PBE0 run on monoclinic Ba5BiSbO2 [Cm, no. 8] finished: theoretical E_g^dir = 2.229 eV